First-principles data

crystal & case & method & remark & QCC C_Q for In-115 [MHz] \\
\hline
amorphous InGaZnO4 & In atom (bonded to 6 O; 3.89 Å from the defect) at interstitial H (charge -1; as a hydroxyl; nearest metals In at 2.5 Å, In at 2.5 Å, In at 2.6 Å, Zn at 2.9 Å and Ga at 3.1 Å) & HSE06 on r2SCAN geometries & such values missed their lab check, which had only other elements; a learned potential made the glass; metals trap two of the electrons, and in HSE06 such forms are almost never as stable as charge +1; includes a lasting rearrangement of the glass & -160 \\